{"formula": "α-cristobalite SiO2 (101) with silanol number α_OH = 4.9 nm⁻² (single silanols)", "case": "C atom (in C7H9O2Si; bonded to 2 C and Si) of the adsorbed product of the step O-SiPh(OMe)2* + H2O → O-SiPh(OH)(OMe)* + MeOH (earlier: SiPh(OMe)3 binds at O-H and loses OMe as MeOH), θ = 0.61 nm⁻²", "xc": "PBEsol ΔSCF on r²SCAN+rVV10 geometries", "remark": "its lab check passed, but had no case like this; the product may have lower forms", "C 1s XPS peak position on a binding-energy scale zeroed at the adsorbate-free surface's vacuum level and calibrated with one measured line [eV]": 289.86}